Simulation summary

## Ta4N5 [I4/m]
r2SCAN results
K$_{0}$: 313 GPa

## half-Heusler NbCoSb [F-43m], (110) surface
RPBE results
E$_{ads}$(N) from RPBE: -1.11 eV

## Mn$_{3}$Pd$_{7}$ [C2/m, no. 12], (010) surface
r2SCAN results
surface formation energy: 1.7 J m⁻²

## NaSr$_{4}$B$_{3}$N$_{6}$ [Im$\bar{3}$m, no. 229]
HSE06 results
calculated band gap: 3.1 eV